DFT results

Cd2GeSiP4 in #82 | DFT (r2SCAN) | elastic constant (C16): 0.6 GPa
Sr2Ag(BO3)2 in C2/m | DFT (r2SCAN) | elastic constant (C11): 79.8 GPa | elastic constant (C12): 45.9 GPa | elastic constant (C13): 45.3 GPa | elastic constant (C22): 228 GPa | elastic constant (C23): 77.0 GPa | elastic constant (C33): 158 GPa